{"compound": "hydrogenated amorphous silicon carbon nitride (SiCN:H) with 39 at.% H (model composition Si36N22C28H54)", "system": "reaction Si-N + H2O → Si-OH + H-N of one molecule with one Si-N bond, at one 1.75 Å bond picked for a low transition state, with the attacked Si bonded to 1 H and 3 N, and the leaving N to 3 Si at angles of 113° and 122° to the bond, in the product", "method": "r2SCAN+rVV10", "remark": "the glass is a bond-switching model", "internuclear distance r between the attacked silicon and the leaving nitrogen [Å]": 3.20, "distance between the attacked Si and the O of the molecule [Å]": 1.63, "d(O_molecule–H_transferred) [Å]": 3.04, "leaving N–transferred H separation [Å]": 1.03}
{"compound": "a-SiOCN containing 11 at.% H (Si40O40N18C10H14 cell)", "system": "reaction Si-N + H2O → Si-OH + H-N of one molecule with one Si-N bond, at one 1.68 Å bond picked for a low transition state, with the attacked Si bonded to 3 O and 1 N, and the leaving N to 1 H and 2 Si at angles of 118° and 125° to the bond, with the molecule beside it, before it reacts", "method": "r2SCAN+rVV10", "remark": "the glass is a bond-switching model", "internuclear distance r between the attacked silicon and the leaving nitrogen [Å]": 1.67, "distance between the attacked Si and the O of the molecule [Å]": 3.17, "d(O_molecule–H_transferred) [Å]": 0.97, "leaving N–transferred H separation [Å]": 3.24}